Computed values

- Sc3Cu6Ga5 (Immm): DFT (r2SCAN) volume-normalized absorption cross section of a small nanosphere in water (400–700 nm) 20 μm²/μm³, volume-normalized absorption cross section of a small nanosphere in water (700–1350 nm) 5.1 μm²/μm³